According to HSE06, Zr3Ti3Ge2As (space group P-62m) (+1% biaxial strain in the (0001) plane) has a calculated band gap of 0.0 eV.

At the PET-OMat-S (machine-learned potential) level, the titanium zirconium nickel antimonide Ti₂ZrNi₄Sb₄ (space group I4̄2m, #121) (shear strain of +4.5% between the [100] and [001] directions) shows an energy relative to the unstrained cell of 6.375 meV/atom and a shear stress of 2.358 GPa.